First-principles data

When iridium interstitial in amorphous SiOCN with 11% hydrogen (total charge +1, EF halfway between the band edges, sample mean over cells with the metal at each cell's lowest-energy site) is calculated with r2SCAN (remark: not checked against measurements; the glass is a bond-switching model), the insertion energy relative to bulk Ir is 3.72 eV and the incorporation energy relative to an isolated Ir atom is -3.38 eV.

We ran PBEsol on r2SCAN geometries on zinc on the nitrogen site (Zn_N) in diniobium nitride (Nb2N) (P-31m) (most stable of the symmetry-inequivalent sites, chemical-potential limits from the pure elements or the onset of spontaneous vacancies, other compounds neglected) (remark: not checked against measurements) and found that its solution energy of Zn under Nb-rich conditions, relative to bulk Zn is 3.41 eV and its solution energy of Zn under N-rich conditions, relative to bulk Zn is 6.63 eV.